Calculations on Zr3Hf3GeSi2 (P-62m) with PBEsol yield a formation energy of -0.76 eV per atom.